{"formula": "monoclinic BaZn3S4", "sg": "P2, monoclinic", "xc": "r2SCAN meta-GGA", "theoretical least direct gap [eV]": 3.15, "theoretical band gap with spin-orbit coupling [eV]": 3.11}